{"formula": "tetragonal ZrTe4", "sg": "P4/mcc", "xc": "r2SCAN+rVV10", "remark": "without LO-TO splitting", "highest-frequency Γ mode without LO–TO splitting [cm⁻¹]": 218}
{"formula": "CaSn(PO4)2", "sg": "C2/m", "xc": "r²SCAN", "remark": "has imaginary modes", "maximum imaginary frequency in the phonon spectrum (given as negative) [cm⁻¹]": -47, "maximum phonon wavenumber [cm⁻¹]": 1232, "highest Γ-point LO phonon wavenumber [cm⁻¹]": 1231}
{"formula": "rhombohedral Cu4SnP10", "sg": "R3m", "xc": "r2SCAN + spin-orbit coupling", "remark": "The undoped crystal's own electrons and holes change the coefficient by 10 μV/K or more up to 10¹⁸ per cm³ at 600 K and up to 10¹⁹ at 900 K, and the second set's often at heavier doping and lower temperature too. Those values, of which some even have their sign reversed, hang on the gap, and on giving electrons and holes the same relaxation time. r2SCAN usually makes a gap too narrow. HSE06 gives these bands a gap of 1.04 eV", "intrinsic electrical conductivity in the a direction divided by the relaxation time at 300 K [×10¹⁸ per Ω m s]": 9.1e-06, "intrinsic electrical conductivity in the a direction divided by the relaxation time at 600 K [×10¹⁸ per Ω m s]": 0.014, "intrinsic electrical conductivity in the a direction divided by the relaxation time at 900 K [×10¹⁸ per Ω m s]": 0.26, "conductivity-to-relaxation-time ratio (undoped, c direction, 300 K) [×10¹⁸ per Ω m s]": 1.1e-05, "conductivity-to-relaxation-time ratio (undoped, c direction, 600 K) [×10¹⁸ per Ω m s]": 0.016, "conductivity-to-relaxation-time ratio (undoped, c direction, 900 K) [×10¹⁸ per Ω m s]": 0.26}
{"formula": "rhombohedral Fe3AlC", "sg": "R-3m", "xc": "r²SCAN", "axial strain ε_a (%) at a volume strain of 1%": 0.28, "percentage change in lattice constant c for a volume change of 1%": 0.43}
{"formula": "monoclinic Ba2NbF8", "sg": "Cm", "xc": "r2SCAN and HSE06", "stiffness coefficient c11 [GPa]": 96.1, "stiffness coefficient c12 [GPa]": 45.5, "stiffness coefficient c13 [GPa]": 42.1, "stiffness coefficient c22 [GPa]": 54.5, "stiffness coefficient c23 [GPa]": 42.1, "stiffness coefficient c33 [GPa]": 128}
{"formula": "rhombohedral Ca3SiO5", "sg": "R3m", "xc": "r²SCAN", "mean linear expansion coefficient α at 100 K [ppm/K]": 3.5, "mean linear expansion coefficient α at 200 K [ppm/K]": 7.3, "mean linear expansion coefficient α at 300 K [ppm/K]": 8.9, "mean linear expansion coefficient α at 400 K [ppm/K]": 9.7, "mean linear expansion coefficient α at 500 K [ppm/K]": 10.1, "mean linear expansion coefficient α at 700 K [ppm/K]": 10.6}
{"formula": "hexagonal K4I2O9", "sg": "P63/mmc", "case": "electrons in the conduction band", "xc": "r2SCAN + spin-orbit coupling", "(PF/τ)_max (300 K) [×10¹⁰ W/(m K² s)]": 3.4, "(PF/τ)_max (600 K) [×10¹⁰ W/(m K² s)]": 7.8, "(PF/τ)_max (900 K) [×10¹⁰ W/(m K² s)]": 12}
{"formula": "hexagonal Ba2La3Si3O12F", "sg": "P63/m", "case": "T = 300 K", "xc": "r²SCAN", "phonon frequency at 50% of cumulative κ_lat (grain size 100 nm) [cm⁻¹]": 49, "phonon frequency at 90% of cumulative κ_lat (grain size 100 nm) [cm⁻¹]": 162}
{"formula": "orthorhombic RhAsS", "sg": "Pca21", "case": "T = 600 K", "xc": "r²SCAN", "phonon frequency below which 50% of the heat is carried [cm⁻¹]": 89, "phonon frequency below which 90% of the heat is carried [cm⁻¹]": 155}
{"formula": "rhombohedral SrTc2O8", "sg": "R-3", "xc": "r²SCAN", "Sr root mean square displacement (1D RMSD) at 0 K [Å]": 0.045, "Tc root mean square displacement (1D RMSD) at 0 K [Å]": 0.042, "O root mean square displacement (1D RMSD) at 0 K [Å]": 0.072}
{"formula": "monoclinic Sr3WO6", "sg": "Cc", "case": "valence-band holes", "xc": "r2SCAN + spin-orbit coupling", "remark": "The holes are so heavy that they may hop rather than move in bands, which the calculation assumes", "Seebeck coefficient at 300 K and a carrier concentration of 1e+18 cm⁻³ [uV/K]": 736, "Seebeck coefficient at 300 K and a carrier concentration of 1e+19 cm⁻³ [uV/K]": 537, "Seebeck coefficient at 300 K and a carrier concentration of 1e+20 cm⁻³ [uV/K]": 338, "Seebeck coefficient at 300 K and a carrier concentration of 1e+21 cm⁻³ [uV/K]": 129}
{"formula": "monoclinic InTe2Se", "sg": "P21/m", "xc": "r2SCAN+rVV10", "calculated fundamental gap including spin–orbit effects [eV]": 0.00}
{"formula": "orthorhombic Na3B3O5(OH)2", "sg": "Pnma", "xc": "r²SCAN", "root-mean-square displacement of sodium atoms along a at 298 K [Å]": 0.108, "root mean square displacement (RMSD) of Na along the crystallographic b axis at 298 K [Å]": 0.113, "rms displacement of Na along c at 298 K [Å]": 0.122, "root-mean-square displacement of hydrogen atoms along a at 298 K [Å]": 0.158, "root mean square displacement (RMSD) of H along the crystallographic b axis at 298 K [Å]": 0.154, "rms displacement of H along c at 298 K [Å]": 0.127}
{"formula": "BaBi3Fe3TiO12", "sg": "R3", "xc": "r2SCAN+U", "Ba root mean square displacement (1D RMSD) at 298 K [Å]": 0.075, "Bi root mean square displacement (1D RMSD) at 298 K [Å]": 0.087, "Fe root mean square displacement (1D RMSD) at 298 K [Å]": 0.073, "Ti root mean square displacement (1D RMSD) at 298 K [Å]": 0.067, "O root mean square displacement (1D RMSD) at 298 K [Å]": 0.089}
{"formula": "monoclinic Be2Sn2As3P", "sg": "C2", "case": "T = 600 K", "xc": "r²SCAN", "phonon frequency at 50% of cumulative κ_lat (grain size 100 nm) [cm⁻¹]": 62, "phonon frequency at 90% of cumulative κ_lat (grain size 100 nm) [cm⁻¹]": 129}
{"formula": "hexagonal LaTeF", "sg": "P63/mmc", "case": "T = 300 K", "xc": "r²SCAN", "cubic force at classical thermal amplitudes (% of harmonic)": 16, "4ph percentage of the scattering rate of heat-carrying modes": 14, "wave-like tunneling share of κ_L in percent": 2}